Simulation summary

With PET-OMat-S (machine-learned potential), we obtain for a neutral Ni-site vacancy (site 1 of 3) in PtNi3Si4 in Pmc2_1 (pure-element reservoirs, 32-atom supercell) a formation energy of 2.0 eV.
With GGA-PBE, we obtain for a neutral Cl-site vacancy in potassium chloride (KCl) in Immm (Cl-rich chemical potentials, 32 atoms per supercell, biaxial ε_∥ = -1% in (110)) a formation energy of 4.7 eV.
With GGA-PBEsol, we obtain for neutral Sr on the Sb site in SrCuSb in P6_3/mmc (pure-element reservoirs, 24-atom supercell) a formation energy of 4.7 eV.
With SevenNet-l3i5 (machine-learned potential), we obtain for a neutral In-site vacancy in ordered In0.5Ga1.5O3 in R3 (pure-element reservoirs, 40-atom supercell) a formation energy of 7.9 eV.